Computed values

crystal, symmetry, system, experimental value, functional, remark, result
La₂Pd₃Zn₆ (10-10), P-62m, slab thickness = 6.6 Å, -, r²SCAN, -, mean distance to the nearest neighbour 2.639 Å; distance between the film's outermost nuclei 5.077 Å; shortest distance between two atoms 2.501 Å
Mg2PbSnS4, P2/m, "neutral Mg vacancy (site 2 of 2), 32-atom cell", -, PBE0, -, calculated widest gap near the Fermi level 1.486 eV; calculated gap between filled and empty levels 1.486 eV
Sn₄Sb₃Te, Cmmm, -, -, r2SCAN+SOC, -, density of states within about 0.4 eV of the Fermi level 0.458 states/eV per atom
barium triselenide, Pc, "neutral Se vacancy (site 1 of 3), 32-atom host supercell, Se-rich regime", -, r2SCAN-L, doubtful: it includes the strain energy of another functional's geometry, formation energy 0.4 eV
Ag₂Cu₇ (001), Immm, slab thickness = 12.5 Å, -, r2SCAN+D4, -, calculated band gap 0.0 eV
Cu₂NiAsS₄, I-42m, -, -, vdW-DF3-opt2, -, density of states within about 0.4 eV of the Fermi level 0.544 states/eV per atom
Sr₂In₄O₇N, Pma2, middle impurity pair, -, rev-vdW-DF2, doubtful: it includes the strain energy of another functional's geometry, interaction energy of the pair (negative for attraction) -0.010 eV
Ba₃Hf₂MnO₉, P-3m1, -, -, r2SCAN+rVV10, -, largest spin moment on one atom 2.649 μB
tungsten(IV) selenide, -, "Sc substituting for W in a sheet, 25% Sc doping", -, TASK, -, work function 5.3 eV
Ru₃IrCu₂Al₆, P4/mmm, "neutral Al vacancy (next to 6 Al and 8 Ru), 48-atom host supercell", -, PBEsol, -, density of states within about 0.4 eV of the Fermi level 0.569 states/eV per atom
scandium monosilicide, Pnma, -, "ScSi (Cmcm): band gap 0 eV (metallic, no gap)", HSE06, -, calculated band gap 0.0 eV
LaYGeSe (11-20), R3m, slab thickness = 4.2 Å, -, r2SCAN+SOC, -, calculated band gap 0.7 eV
MgZr3, Pmmn, -, -, r2SCAN+SOC, -, volume 23 Å³ per atom
Sr₂Pd₄As₃, C2, "neutral As vacancy (4-fold site), 36-atom supercell, elemental reference states", -, PET-MAD-S 1.6 (machine-learned potential), -, formation energy 2.9 eV
Ca₂Pd₃Zn, R-3m, "neutral Ca vacancy, 24-atom host supercell", -, r²SCAN, -, mean outward shift of the defect site's first shell of neighbours -0.057 Å; largest shift of a host atom 0.777 Å
Au8AgIn2, Immm, "neutral Ag interstitial, 33-atom cell", -, r2SCAN+SOC, -, density of states within about 0.4 eV of the Fermi level 0.306 states/eV per atom